First-principles data

1. hcp Ni (P63/mmc), (0001) surface, 4.1 Å film: DFT (PBE) total magnetic moment per atom 0.67 μB/atom
2. BiSbSeTe$_{2}$, 2D sheet: DFT (PBEsol) (remark: doubtful) ionisation energy 5.03 eV
3. TiFeS2 (P-3m1): LAK (remark: doubtful) DOS within ~0.4 eV of E$_{F}$ 0.582 states/eV per atom, spin polarisation near the Fermi level -61.39 %, largest atomic spin magnetic moment 3.132 μB
4. Sc$_{2}$InN$_{3}$ (Immm, No. 71): DFT (PBEsol) conduction-band effective mass 0.40 m0
5. Ti2N2ClBr (Pmm2): PET-MAD-S 1.6+D3(BJ) (machine-learned potential) B$_{0}$ 46 GPa
6. cassiterite (SnO$_{2}$), (110) slab, 10.2 Å thick film: r2SCAN+D3(BJ) ionisation energy 7.56 eV; vs measured: SnO2 (P42/mnm): ionisation energy 8.6 eV
7. GeSSe (P3m1, No. 156), 2D sheet, number of layers: 1: PBE+D3(BJ) (remark: doubtful) EA 5.48 eV
8. HfZrTiN$_{3}$ (P3m1, No. 156), vanadium atom occupying a Hf lattice site, 1 out of 4: DFT (r2SCAN) DOS within ~0.4 eV of E$_{F}$ 0.336 states/eV per atom, spin polarisation near the Fermi level 3.62 %, total magnetization of the cell 1.686 μB, largest atomic spin magnetic moment 1.662 μB
9. (100)-oriented Pb$_{5}$S$_{4}$Se surface (C2/m, No. 12), 12.3 Å thick film: DFT (r2SCAN) ionisation energy 4.97 eV
10. Pt$_{3}$SSe$_{5}$ (R3, No. 146), 2D sheet, 2 monolayers: r2SCAN+rVV10 calculated smallest valence-to-conduction band gap at the same k-point 0.513 eV
11. NaCl-type YSe: vdW-DF (remark: doubtful) DOS within ~0.4 eV of E$_{F}$ 0.506 states/eV per atom
12. (100)-oriented TiNiSi$_{2}$ surface (Pmn2$_{1}$, No. 31), 3.8 Å thick film: RPBE DOS within ~0.2 eV of E$_{F}$ 0.577 states/eV per atom